Simulation summary

1. ferroelectric orthorhombic HfO2, Ta at the Hf position neighboring Si at the Hf position: HSE06 metastable ε(+/0) − Ev 4.89 eV, metastable Ec − ε(+/0) 1.20 eV, metastable ε(0/-) − Ev 4.77 eV, metastable Ec − ε(0/-) 1.32 eV, metastable ε(2-/3-) − Ev 5.57 eV, metastable Ec − ε(2-/3-) 0.52 eV
2. orthorhombic Lu2O5Ti(001) surface (Pnma), O termination above Lu, from the bulk band edges: r²SCAN ionisation energy 6.23 eV
3. Tl2HfSe3 (P21/m), F on Se's site, site 2e at 0.13 0.25 0.69, in the growth that favours it most: r²SCAN+rVV10 with HSE06 band edges E_form (EF at midgap) 0.45 eV
4. 2H-Se2W (P63/mmc), Ta at the W position neighboring P at the Se position: r²SCAN E(d = 4.14 Å) − E(nearest pair) for q = -2 (lowest found) -0.31 eV, E(d = 4.81 Å) − E(nearest pair) for q = -2 (lowest found) -0.53 eV, E(d = 5.28 Å) − E(nearest pair) for q = -2 (lowest found) -0.32 eV
5. MgZnSe2 (P-4m2), Se vacancy, in the growth that favours it most: r²SCAN+rVV10 with HSE06 band edges defect formation energy of the +2 charge state for EF at the valence band edge -0.62 eV, defect formation energy of the +1 charge state for EF at the valence band edge 1.06 eV, defect formation energy of the 0 charge state for EF at the valence band edge 2.49 eV, defect formation energy of the -1 charge state for EF at the valence band edge 5.20 eV, defect formation energy of the -2 charge state for EF at the valence band edge 8.17 eV
6. tetragonal Mo3O12Y2 (P-421m), Eu at the Y position, optimal growth conditions for forming the defect: r²SCAN with HSE06 band edges defect formation energy of the +2 charge state for EF at the valence band edge 0.54 eV, defect formation energy of the +1 charge state for EF at the valence band edge 0.23 eV, defect formation energy of the 0 charge state for EF at the valence band edge 0.06 eV, defect formation energy of the -1 charge state for EF at the valence band edge 3.69 eV
7. diamond-cubic Ge (Fd-3m), Bi on Ge's site next to interstitial F: HSE06 (remark: shallow levels aren't counted) energetically favoured charge state throughout the gap 0 e
8. monoclinic F9PdPt2(101) surface (C2), PtF2 termination above F: r²SCAN on-site magnetic moment μ of the outermost Pd atoms 0.09 Bohr magnetons
9. monoclinic Bi2Te3 (C2/m), O at the Te position, on the 4i (0.36, 0, 0.5) site: r²SCAN+rVV10 with HSE06 band edges ε(2+/0) − Ev 0.09 eV, Ec − ε(2+/0) 0.45 eV
10. hexagonal LaSnZn(10-10) surface (P63/mmc), 0.5 La (out of 2 La) termination above Zn (out of ZnSn), Sn (out of ZnSn), 1.5 La (out of 2 La) and ZnSn: r²SCAN specific surface energy 1.28 J/m²
11. farringtonite-type Co3(PO4)2 (P21/c), (001) surface, ending in half a plane of Co over O: r²SCAN+U out-of-plane displacement of outer cobalt atoms (positive away from the slab centre) -1.27 Å
12. hexagonal O22Sn5W8 (P63/m), C at the O position, Wyckoff position 12i (0.13, 0.72, 0.0), at the chemical potential limit that most favours the defect: r²SCAN with HSE06 band edges defect formation energy of the -2 charge state for EF at the valence band edge 6.27 eV